First-principles data

Formula; Symmetry; Case; Functional; Remark; Result; observed
NaYIr5Cu5; Cmm2, orthorhombic; -; PET-MAD-S 1.6 (machine-learned potential); -; lowest zone-center optical phonon frequency (negative if imaginary) 63.74 1/cm; -
w-boron nitride; P63mc, hexagonal; under uniaxial strain of +3% in the [0001] direction; PBE+D3(BJ); -; "lowest zone-center optical phonon frequency (negative if imaginary) 467.9 1/cm; mean high-frequency relative permittivity 4.664"; unstrained BN (zincblende, F-43m): electronic permittivity 4.46 (300 K)
Cr4AlGeC2; P-6m2, hexagonal; -; PET-OMat-S (machine-learned potential); -; lowest zone-center optical phonon frequency (negative if imaginary) 87.15 1/cm; -
niobium(IV) selenide; -; 2D form, biaxially strained in plane by +2.4%; r²SCAN; -; lowest zone-center optical phonon frequency (negative if imaginary) 120.6 1/cm; -
Th2Si; I4/mcm, tetragonal; -; PET-MAD-S 1.6 (machine-learned potential); -; lowest zone-center optical phonon frequency (negative if imaginary) -35.99 1/cm; -
GeSi2; C2/m, monoclinic; -; PBEsol; -; lowest zone-center optical phonon frequency (negative if imaginary) 96.78 1/cm; -
In8P3As5; P2, monoclinic; -; MACE-MPA-0+D3(BJ) (machine-learned potential); -; lowest zone-center optical phonon frequency (negative if imaginary) 50.92 1/cm; -
KLaZr2O6; P4/mmm, tetragonal; in the KLaTi2O6 lattice; MACE-MPA-0 (machine-learned potential); -; lowest zone-center optical phonon frequency (negative if imaginary) -107.0 1/cm; -
LiAsCr4O8; Imm2; -; SevenNet-0 (machine-learned potential); doubtful; lowest zone-center optical phonon frequency (negative if imaginary) 141.4 1/cm; -
GeNi3Si4; R3, rhombohedral; -; MACE-MPA-0 (machine-learned potential); -; lowest zone-center optical phonon frequency (negative if imaginary) 10.20 1/cm; -
B2 AuZn; -; strained +1.5% in shear between [001] and [110]; PBE+D4; doubtful: the differences between the cells may be largely numerical noise or rounding; lowest zone-center optical phonon frequency (negative if imaginary) 158.0 1/cm; -
GeSi7C8; P3m1, trigonal; -; SevenNet-0 (machine-learned potential); -; lowest zone-center optical phonon frequency (negative if imaginary) 81.56 1/cm; -
ZrW2Mo; P2/m, monoclinic; -; PET-OMat-S (machine-learned potential); -; lowest zone-center optical phonon frequency (negative if imaginary) 131.7 1/cm; -
GaP; Pa-3; on the lattice of GaAs; PET-OMAD-S (machine-learned potential); -; lowest zone-center optical phonon frequency (negative if imaginary) 84.93 1/cm; -
magnesium germanium nitride; P3m1, trigonal; under uniaxial strain of +3% in the [0001] direction; MACE-MPA-0 (machine-learned potential); -; lowest zone-center optical phonon frequency (negative if imaginary) 146.1 1/cm; -
Hf3Si3N8; P-6; on the lattice of Ge3Si3N8; PET-OMat-S+D3(BJ) (machine-learned potential); -; lowest zone-center optical phonon frequency (negative if imaginary) -443.4 1/cm; -
AlBNAs; P3m1, trigonal; -; LDA; -; lowest zone-center optical phonon frequency (negative if imaginary) -32.91 1/cm; -
VMoN2; P-6m2; +2% biaxial strain in the (0001) plane, other dimensions held; PBEsol; -; lowest zone-center optical phonon frequency (negative if imaginary) 142.4 1/cm; -
γ-CuBr; F-43m; +2% uniaxial strain along [111]; GFN1-xTB (tight binding); -; lowest zone-center optical phonon frequency (negative if imaginary) 165.7 1/cm; -
SnSi4C5; Cm, monoclinic; -; PET-OMAD-S (machine-learned potential); -; lowest zone-center optical phonon frequency (negative if imaginary) 151.2 1/cm; -
CoPtGe2; P21, monoclinic; -; LDA; -; lowest zone-center optical phonon frequency (negative if imaginary) 63.65 1/cm; -
Cu2AlGaO4; P-3m1, trigonal; pressurized to 3 GPa; MACE-MPA-0 (machine-learned potential); -; lowest zone-center optical phonon frequency (negative if imaginary) 60.77 1/cm; -
rhombohedral Al4C3; R-3m; +4.5% biaxial strain in the (0001) plane; PBE; -; lowest zone-center optical phonon frequency (negative if imaginary) 169.6 1/cm; -
rock salt lead monoselenide; -; -1.6% equibiaxial strain in (001); r²SCAN; -; lowest zone-center optical phonon frequency (negative if imaginary) 26.63 1/cm; -
Pb2HfNbO6; Fm-3m, cubic; -; SevenNet-0 (machine-learned potential); -; lowest zone-center optical phonon frequency (negative if imaginary) -89.34 1/cm; -
hcp elemental magnesium; -; -0.8% equibiaxial strain in (11-20); vdW-DF-cx; -; lowest zone-center optical phonon frequency (negative if imaginary) 144.7 1/cm; -
PtNiCu2; C2/m, monoclinic; pressurized to 4.5 GPa; EAM (force field); -; lowest zone-center optical phonon frequency (negative if imaginary) 103.3 1/cm; -
FeSe; -; sheet, +1.5% biaxial strain in its plane; LDA; doubtful; lowest zone-center optical phonon frequency (negative if imaginary) 151.5 1/cm; -
InGaS3; R3c, rhombohedral; +1.5% equibiaxial strain in (0001); r²SCAN; -; lowest zone-center optical phonon frequency (negative if imaginary) 60.62 1/cm; -
yttrium sesquioxide; P6/mmm, hexagonal; starting from the P321 structure; PBEsol; -; "lowest zone-center optical phonon frequency (negative if imaginary) 135.4 1/cm; mean high-frequency relative permittivity 3.533; isotropically averaged refractive index n(λ → ∞) 1.879; ne − no 0.271"; Y2O3 (Ia-3): electronic permittivity 3.7 (from n squared), refractive index 1.92 (mean index)
gamma-P3N5; Imm2; -; LDA; -; "lowest zone-center optical phonon frequency (negative if imaginary) 261.3 1/cm; mean high-frequency relative permittivity 5.326; isotropically averaged refractive index n(λ → ∞) 2.308"; -
mercury diiodide; -; 2D form; LDA; -; lowest zone-center optical phonon frequency (negative if imaginary) 20.65 1/cm; -